| Compound | Symmetry | experiment | Method | Eg^HSE06 [eV] |
|---|---|---|---|---|
| LiReMn2H6 | Fm-3m | - | HSE06 | 3.04 |
| Cs3Mn2F9 | C2 | - | HSE06 | 3.43 |
| VO | P63/mmc | - | HSE06 | 3.35 |
| beta-V2O5 | - | V2O5 (Pmmn): band gap 2.1 eV | HSE06 | 2.90 |
| RbCr5Te8 | C2/m | - | HSE06 | 0.00 |
| LiV8O16 | P1 | - | HSE06 | 1.26 |
| CrTiO3 | R3c | - | HSE06 | 1.61 |
| Cr2VO6 | C2/m | - | HSE06 | 0.60 |
| KNiO2 | I-42d | - | HSE06 | 3.27 |
| CsVBr3 | P63/mmc | - | HSE06 | 4.09 |
| MnAl2O4 spinel | Fd-3m | - | HSE06 | 4.59 |
| SrAcVTcO6 | P2_1/m | - | HSE06 | 1.92 |
| VTcBr2Cl4 | C2 | - | HSE06 | 1.49 |
| Sr2Cu3O4Cl2 | I4/mmm | - | HSE06 | 2.46 |
| Y2HgS4 | Fd-3m | - | HSE06 | 1.25 |
| K2CoMnO4 | I-4 | - | HSE06 | 1.18 |
| inverse spinel NiMn2O4 | Imma | - | HSE06 | 1.35 |
| CsKPt2Te4 | Cm | - | HSE06 | 1.23 |
| Mg3Fe9Cr4O24 | P1 | - | HSE06 | 2.10 |
| LiAlVF6 | P-31c | - | HSE06 | 5.13 |
| CrVTe2I | Pnma | - | HSE06 | 0.64 |
| AgCoF3 | R-3 | - | HSE06 | 2.79 |
| Ag2XeF6 | Cmce | - | HSE06 | 2.67 |
| CaPb2OsO6 | P2_1/c | - | HSE06 | 0.26 |